DFT results

| Crystal | Space group | Case | Method | Result |
|---|---|---|---|---|
| tetragonal Cu5S4 | I-42m, No. 121 | - | DFT-r2SCAN | bulk modulus 90 GPa |
| monoclinic BiNaO2 | C2/c, No. 15 | - | the RPA on formation and cohesion (on r2SCAN's orbitals) | formation energy by the RPA -1.52 eV per atom; cohesive energy by the RPA 3.63 eV per atom |
| ZrNiZn4 | Cmcm | (150) surface, no spin | DFT-r2SCAN | surface energy 1.47 J/m² |
| monoclinic ZnCd2Te3 | Cc, No. 9 | (010) facet | r2SCAN+rVV10 | ionization potential 5.50 eV |